Computed values

Formula	Space group	System	Functional	Result
LiBa₂O₆Br	Fm3̄m, #225	-	PBEsol+D3(BJ)	heat of formation -1.6 eV/atom
Rh₂Co₃	I4/mmm, #139	at 6 GPa	OFR2	atomic volume 12 Å³/atom
BaPtGe₂	R3̄m, #166	-	PBEsol	heat of formation -0.7 eV/atom
Zr₆C	P3̄1m, #162	-	PBEsol	a 5.641 angstrom; lattice constant c 5.192 angstrom; mass density 6.493 g/cm3; ⟨d_NN⟩ 2.256 angstrom